Computed values

We ran r2SCAN meta-GGA on monoclinic Zn₂CdS₃ in Cc, No. 9 and found that its static dielectric constant ε0 is 8.9.
When rhombohedral NaPCO in R3̄, No. 148 is calculated with DFT (PBEsol), the C13 is 22.41 GPa, the C33 is 56.10 GPa, the C44 is 16.04 GPa, the Poisson's ratio νH in the Hill approximation is 0.363, the isotropic aggregate VP is 4.872 km/s and the transverse elastic wave velocity in the polycrystal is 2.256 km/s.
When half-Heusler NbFeBi in F-43m is calculated with PET-OMat-S+D3(BJ) (machine-learned potential), the isotropic aggregate VP is 4.764 km/s, the transverse elastic wave velocity in the polycrystal is 2.536 km/s and the Debye temperature ΘD from the average sound velocity is 320.4 K.
We ran r2SCAN+rVV10 on HfFe5 in F-43m (at 2.5 GPa) and found that its magnetic moment is 1.94 μB per atom.
We ran r2SCAN meta-GGA on monoclinic ZrHf₅Mg₃N₃ in Cm, No. 8 and found that its formation energy per atom is -0.94 eV/atom.
When rhombohedral TiBaP₂ in R3̄m, No. 166 is calculated with DFT (PBEsol), the Debye temperature ΘD from the average sound velocity is 346.5 K.
We ran SevenNet-0+D3(BJ) (machine-learned potential) on α-KrF2 in I4/mmm (at 8 GPa) and found that its cell volume per atom is 14.3 Å3/atom.
We ran r2SCAN+rVV10 on trigonal Zn₅Hg₃S₅Se₃ in P3m1, No. 156 (-1.2% biaxial strain in the (0001) plane) and found that its cell volume per atom is 22.3 Å3/atom.